Calculated properties

## orthorhombic titanium vanadium chromium nitride TiV2CrN4 (space group Cmmm)
optB88-vdW results
remark: doubtful
total magnetic moment per atom: 0.03 μB per atom

## tetragonal calcium iron antimonide CaFeSb2 (space group P4/nmm), at 1 GPa
DFT (PBEsol) results
total magnetic moment per atom: 0.00 μB per atom

## Fe3Ir4Si (space group I4/mmm)
PBEsol+SOC results
remark: not the ground state
total magnetic moment per atom: 1.02 μB per atom

## orthorhombic Ti2Ta2CoAl7 intermetallic (space group Imm2), -1% biaxial strain in the (001) plane
SOGGA results
total magnetic moment per atom: 0.04 μB per atom